Compound  Symmetry  System  Functional  Remark  Result  measured
Tb2Co2Al  Immm  (001) surface  r2SCAN  on (001)  barrier to splitting gaseous N2 in r2SCAN 0.00 eV  -
LuY15Mo16O48  Cm  -  r2SCAN+U  -  volume 12 Å³ per atom  -
HfZr2  P6/mmm  (30-31) surface  r2SCAN  -  work function 3.3 eV  -
HfRh2Sn2  Pmmn  neutral Hf vacancy, Hf-rich  r2SCAN  -  formation energy 2.7 eV  -
A15 W3Si  Pm-3n  (221) surface  r2SCAN  -  surface energy 3.0 J/m²  -
FeSi-type OsSi  P213  -  HSE06  -  calculated band gap 1.1 eV  band gap = 0.34 eV (cubic FeSi type, 300 K)
TlAgS  Pnma  -  HSE06  -  calculated least direct gap 1.12 eV; density 7.55 g/cm³; energy above competing phases 13 meV/atom  -
Li2Zn3Ga  R-3m  (01-12) surface  r2SCAN  -  work function 3.9 eV  -
BeSnAsP  Cc  substitutional Bi impurity at the Sn site  the study of a defect (r2SCAN, along one configuration coordinate)  -  width of the defect's emission band at half its height, at 300 K 0.21 eV; defect's Huang-Rhys factor 3.8  -
Rb2CuTaSe4  Fddd  neutral Cu vacancy, Cu-rich  r2SCAN  -  formation energy 1.6 eV  -
Cs4Sc4AsP7S28  P1  -  HSEsol  -  formation energy -1.0 eV per atom  -
Na2Ti3O7  P21/m  -  r2SCAN  -  shear modulus 46 GPa; Young's modulus 121 GPa  -